ωB97M-V/SMD//B3LYP-D4 predicts that the aqueous cleavage of the Si-O bond of Si(OH)3-OB(OH)3⁻ (a cluster model of borosilicate glass) by F⁻ (3 further explicit waters, etchant at 1 mol/L, associative path) (remark: this method missed its lab check; continuum solvation is poor at so high a charge) has an electronic energy of the reactant complex relative to the separated reactants of -66.1 kJ/mol, an electronic energy of the first transition state relative to the separated reactants (Si-F forms) of -30.3 kJ/mol, an electronic energy of the first intermediate relative to the separated reactants (adduct) of -35.4 kJ/mol, an electronic energy of the second transition state relative to the separated reactants (H transfer) of -7.5 kJ/mol, an electronic energy of the second intermediate relative to the separated reactants (adduct) of -7.9 kJ/mol and an electronic energy of the third transition state relative to the separated reactants (Si-O breaks) of -4.8 kJ/mol.

PBEsol gives the densely packed step exposing a triangular microfacet (step B) on the (111) facet of CoSi2 (fluorite structure, unreconstructed, terrace ending in a whole Si-Co-Si layer, one layer high, from the vicinal (331) surface with terraces 7.6 Å wide, third lowest-energy edge termination in PBEsol at midway chemical potentials, whose least coordinated atom is Co with 4 neighbours, with 1 fewer Si atom per period than the crystal and its terraces would have, for the Co atom with 4 neighbours within 2.76 Å) an outward displacement from the bulk site (normal to the vicinal surface) of -0.10 Å, a mean change in its bond lengths from the bulk of -3.4 % and a centre of its occupied d states (relative to the Fermi level) of -1.68 eV.

r2SCAN+rVV10 gives the reaction SiH3CH3(g) → SiH2CH3* + H* (dissociative adsorption) at the two atoms of one dimer (bare Si and bare Si) on otherwise Br-passivated Si(001)-2×1 surface (2.36 nm² cell) a zero-point correction to the activation barrier (from the adsorbed state) of -0.04 eV, a zero-point correction to the transition-state energy (relative to the separated reactants) of 0.01 eV, a zero-point correction to the adsorption energy before reaction of 0.04 eV and a zero-point correction to the reaction energy (from the separated reactants to the product) of 0.06 eV.

r2SCAN gives W-site Ag in amorphous W4N (mean over sites) (remark: not checked against measurements; a learned potential made the glass) a substitution energy (against bulk Ag and bulk W) of 1.74 eV.

G0W0 from r2SCAN + r2SCAN relaxation energies predicts that interstitial W in C (space group Fd-3m) (remark: a lower state may be missing; not converged with the cell's size; spin-orbit coupling matters here, and is left out; less sure for a partly filled d or f shell; the host's gap may be too narrow; not checked against measurements) has a transition level above valence band (+1/0) of 1.19 eV and a transition level above valence band (0/-1) of 5.08 eV.

r2SCAN-D4//PBE0-D3(BJ) gives the gas-phase reaction WCl5 + HF → WFCl4 + HCl (remark: spin-orbit coupling is treated only roughly) a reaction enthalpy at 298 K of -21.1 kJ/mol.

ωB97M-V/SMD//B3LYP-D4 with no outer waters predicts that the aqueous [In(C2H7O7P2)(H2O)4]²⁺ ion (octahedral, singlet, ligand bound by 2 phosphoryl O, protonated at alcohol O and phosphoryl O ×3; ligand, in any protonation state: 1-hydroxyethane-1,1-diphosphonate) has a lowest Wiberg bond order from In to the ligand's phosphoryl O of 0.36, a highest Wiberg bond order from In to the ligand's phosphoryl O of 0.40, a lowest Wiberg bond order from In to water of 0.31 and a highest Wiberg bond order from In to water of 0.32.

r2SCAN predicts that the H_i defect in hexagonal La2O3 (space group No. 164) (charge +1, Cs symmetry, local vibrational mode: the 3rd highest of 3, a bend or wag of H across its bond to O) (remark: the structure may be metastable in r2SCAN; may lie within the host's longitudinal optical band) has a share of the mode's kinetic energy (on the defect's H) of 0.49, a share of the mode's kinetic energy (on a nearby O, the higher in share of 2 such) of 0.06, a share of the mode's kinetic energy (on an O 0.97 Å from the defect's H) of 0.06, a share of the mode's kinetic energy (on a nearby O, the lower in share of 2 such) of 0.04 and an angle of the motion from the c axis (for the defect's H) of 54 degrees.

r2SCAN predicts that an In atom (with a share of the trapped electrons; neighbours O at 2.16, 2.24, 2.26 and 2.28 Å; nearest metal In at 2.76 Å; 5.26 Å from the defect) at interstitial H (charge -1; as a hydroxyl; nearest metals Zn at 2.5 Å, In at 2.6 Å, In at 2.6 Å, In at 3.0 Å and In at 3.3 Å) in non-crystalline In–Ga–Zn oxide with [In]:[Ga]:[Zn] = 10:1:1 (remark: such values missed their lab check, which had only other elements; a learned potential made the glass; it may ionize in a larger cell; metals trap two of the electrons, and in HSE06 such forms are almost never as stable as charge +1; the sign means little, as η is near 1) has a quadrupole coupling C_Q of ¹¹⁵In of -302 MHz and a field-gradient asymmetry η of 0.92.

ωB97M-V//ωB97X-D3(BJ) gives the gas-phase reaction AsH2(NCO)⁻ → AsH(NCO)⁻ + H (remark: not checked against measurements) a dissociation energy at 0 K of 1.94 eV.

HSE06 gives the Vac_O-H_i complex in bixbyite In2O3 (net spin 1 μB at charge +2 and 0 μB at charge +1, in a metastable form at charge +2) (remark: one charge is never the lowest (negative U); the pair isn't bound at some charges) a transition level above valence band (+2/+1) of 1.65 eV and a transition level below conduction band (+2/+1) of 0.95 eV.

r2SCAN + a Boltzmann size-effect model gives ZrSi2 (space group Cmcm) ((111) top surface, current along [10-1], single crystal with fully diffuse surfaces) (remark: not checked against measurements; its bulk resistivity comes from a calculation that missed its lab check) a square-wire resistivity at 295 K (5 nm wide) of 39.8 μΩ cm, a square-wire resistivity at 295 K (10 nm wide) of 26.7 μΩ cm and a square-wire resistivity at 295 K (20 nm wide) of 19.8 μΩ cm.

r2SCAN+rVV10 gives single Cu atom on freestanding pristine monolayer 1T-HfSe2 (where it lands, in a periodic sheet of 48 atoms) (remark: the spin state depends on the k-mesh) a highest filled level relative to the vacuum (on the atom's side) of -5.03 eV and a lowest empty level relative to the vacuum (on the atom's side) of -4.89 eV.

PBE0-D3(BJ)//ωB97X-D3(BJ) predicts that gaseous NiO2 (name: nickel dioxide) (remark: the triplet is spin-contaminated, so the true gap may differ much; a ground state's spin is unsure) has an electronic energy of the triplet relative to the quintet of 0.00 eV.

LDA gives RP-structured Sr5Ti4O13 ((001) film clamped to the lattice of SrVO3, space group Ccce, the ideal Ruddlesden-Popper cell's axes a ≤ b) (remark: the same calculation in r2SCAN+rVV10 missed its lab check; r2SCAN+rVV10 missed a lab check of how strain shifts anatase's soft mode) a soft-mode frequency along a of 137 cm-1, a soft-mode frequency along b of 137 cm-1, a soft-mode frequency along c of 196 cm-1, a soft-mode share of the ionic permittivity along a of 0.17, a soft-mode share of the ionic permittivity along b of 0.17 and a soft-mode share of the ionic permittivity along c of 0.76.

r2SCAN predicts that a near-interface Si dangling bond with three Si neighbours in HfO2/SiO2/Si(001) (0.4 Å into the Si from interface 1, the upper (001) face of Si against SiO2, total charge +1, reaction: Si-H + H on an anion → bare Si + H2) (remark: one path at one site in one model; the same calculation in HSE06 missed its lab check) has an energy of the transition state relative to the neutral dangling bond alone, H2 in the gas and a hole at the valence edge of Si of 0.99 eV.